Within HSE06, an Y dopant on a Ba site (site 1 of 2) in six-layer hexagonal RuBaO3 (1 in 6) (remark: doubtful) is found to have a substitution energy of -1.85 eV. Within PET-MAD-S 1.6 (machine-learned potential), W5NbTa4 (space group #123) is found to have a lowest optical phonon at the zone centre (negative if imaginary) of 39.78 cm⁻¹. A slab cut parallel to the (110) plane of AlPt2Co3 (about 8 Å thick ({110} on the underlying tetragonal axes), with Cu for the outermost Al) was studied in PBEsol, where its work function equals 5.10 eV. A neutral Y-on-In antisite in In4Y3Sr (space group #123) (32-atom cell) was studied in r²SCAN, where its mean outward shift of the defect site's first shell of neighbours equals -0.021 Å and its largest shift of a host atom equals 0.237 Å. A neutral P vacancy (site 3 of 4) in In4Ga3BP8 (space group P2) (32-atom cell) was studied in r²SCAN, where its largest shift of a host atom equals 0.591 Å. Within PBEsol, a slab cut parallel to the (100) plane of RhFe5 (about 13 Å thick) is found to have a lattice constant a of 2.848 Å, a lattice constant b of 5.722 Å, a mean distance to the nearest neighbour of 2.434 Å and a height between the outermost atoms of 11.44 Å. A slab cut parallel to the (110) plane of IrTiO4 (about 9 Å thick ({100} on the underlying tetragonal axes)) was studied in PBEsol, where its density of states within about 0.2 eV of the Fermi level equals 0.556 states/eV per atom. Within HSE06, a slab cut parallel to the (111) plane of In2La6N (about 12 Å thick (on the ordered crystal's own axes), with Tl for the outermost In) is found to have a calculated band gap of 0.00 eV. A neutral S vacancy defect (site 5 of 5) in Zn5CdS5Te (space group #156) (36-atom cell) was studied in M08-HX, where its calculated widest gap near the Fermi level equals 3.479 eV and its calculated gap between filled and empty levels equals 3.479 eV. Within r²SCAN, a (001) slab of PbAgAsS3 (space group #14) (3.6 Å film) is found to have a calculated band gap of 1.74 eV. Within r²SCAN, a slab cut parallel to the (001) plane of Cr2W (about 13 Å thick, with V for the outermost Cr) (remark: doubtful) is found to have a work function of 3.54 eV. A (110) slab of Al5CuPtCo (space group #99) (6.0 Å film) was studied in r²SCAN, where its magnetic moment equals 0.09 μB per atom.